Task: estimate the r²SCAN result for hexagonal Ti3O (space group P63/mmc).
Answer: E_form -1.42 eV atom⁻¹

Task: estimate the HSE result for tetragonal TlFeTe2 (space group I-42d).
Answer: calculated bandgap energy 0.95 eV
Measurements on TlFeTe2 (phase not stated) find a band gap of 0.42 eV (electrical conductivity vs temperature).

Task: estimate the the learned potential PET-OMATPES, at its own relaxed structure and not DFT's result for monoclinic Co3P4 (space group P21/m).
Answer: MLIP-relaxed volume 12.47 Å³/atom, formation energy from a machine learning potential at its own optimized geometries -0.395 eV atom⁻¹ and machine-learned force field energy above the hull of competing phases at MLFF-optimised geometries 123 meV/atom

Task: estimate the r²SCAN result for orthorhombic FeSnN2 (space group Pna21).
Answer: current spin polarization along the optimal direction 6 %, maximum altermagnetic spin splitting 0.16 eV, average altermagnetic spin splitting 0.017 eV and E(lowest non-altermagnetic order) − E(lowest altermagnetic order) 17.9 meV per magnetic atom

Q: What does HSE06+D3 give for monoclinic MoSbO5 (space group Pc)?
A: The E_form is -1.60 eV atom⁻¹.

Q: What does r2SCAN+rVV10 give for a (021) slab of monoclinic Cu(SO2)4(AsF6)2 (space group P21/c)?
A: The surface energy γ is 0.18 J/m².

Q: What does r²SCAN give for triclinic MgAl2B28 (space group P1)?
A: The E_form is -0.11 eV atom⁻¹.

Q: What does r2SCAN+rVV10 give for BiSc3O6 (space group P21/c)?
A: The mass per unit volume is 5.67 g/cc, the formation energy ΔEcp relative to the most competing phases is 55 meV/atom and the cohesive energy (E_coh) is 6.44 eV atom⁻¹.